r²SCAN predicts that a two-dimensional structure of Zr3NbS8 (space group R-3m) (1 layer) has a work function φ of 5.46 eV. r²SCAN gives Sn2Pb2GeSTe4 (space group Imm2) a strong-absorption edge at α = 10 × 10⁴ cm⁻¹ of 1.104 eV, a spectral reflectance at 589 nm of 59.66 %, a refractive index n (λ = 589 nm) of 4.411, an extinction coefficient κ (λ = 589 nm) of 3.803, a refractive index n (λ = 193 nm) of 1.182 and an extinction coefficient κ (λ = 193 nm) of 1.752. r²SCAN predicts that a (100)-oriented CrB-type ZrSi surface (11.2 Å film) has a work function φ of 3.96 eV. r2SCAN+SOC gives Hf3Al2 (space group P42/mnm) (remark: doubtful: it includes the strain energy of another functional's geometry) an E_form of -0.38 eV atom⁻¹. SG4 gives C_B in W3B2 (space group P4/mbm) (1 in 12) a substitution energy of 2.24 eV. r²SCAN predicts that Ca3Sn5 (space group Cmcm) has a bulk modulus B0 of 40 GPa. MACE-MPA-0 (machine-learned potential) predicts that the (11-20) surface of TiNb3C2P2 (space group P3m1) (6.5 Å film) has a γ_surf of 2.15 J/m^2. B1WC predicts that CaZrO3 (space group R-3) has a calculated maximum bandgap in the neighbourhood of the Fermi energy of 6.341 eV and a calculated E_gap (HOMO-LUMO) of 6.341 eV. GGA-PBEsol predicts that Nb_V in paramontroseite VO2 (1 in 8) has a near-Fermi-level density of states (DOS, window half-width ≈ 0.4 eV) of 0.491 states/eV per atom, a spin polarization P close to the Fermi level of 90.85 %, a net spin magnetization integrated over the cell of 8 Bohr magnetons and a highest spin magnetic moment among all atomic sites of 1.056 Bohr magnetons. PET-OMat-S (machine-learned potential) gives Ga_Sc (site 2 of 2) in Sc6As5Te (space group C2/m) (1 in 18) a substitution energy of 3.27 eV. GGA-PBEsol gives Y3Rh2AuIn3 (space group P-62m) an E_form of -0.76 eV atom⁻¹. HSE predicts that the (111) surface of MoZn3 (space group Pm-3m) (6.6 Å film) (remark: doubtful: it includes the strain energy of another functional's geometry) has a γ_surf of 2.12 J/m^2.